Simulation summary

DFT (PBE) run on HfGa4 (space group Im-3m) finished: E_f = 0.12 eV atom⁻¹
PET-OMat-S (machine-learned potential) run on Nb3Ti2Ge3 (space group P63/mcm) finished: E_f = -0.59 eV atom⁻¹
MACE-MPA-0 (machine-learned potential) run on InAg₃O₂ (indium silver oxide) (space group Cmme) finished: E_f = -0.27 eV atom⁻¹
DFT (PBEsol) run on intermetallic TiAg₃ (space group Pm-3m) finished: E_f = 0.21 eV atom⁻¹